Simulation summary

the gas-phase reaction SnH3(NEt2) → SnH2 + HNEt2 was studied in transition-state theory on ωB97M(2)//PBE0-D3(BJ) (remark: not checked against measurements), where its log10 k_uni (s⁻¹) in the high-pressure limit at 200 °C equals -7.6, its log10 k_uni (s⁻¹) in the high-pressure limit at 300 °C equals -4.0 and its log10 k_uni (s⁻¹) in the high-pressure limit at 400 °C equals -1.4.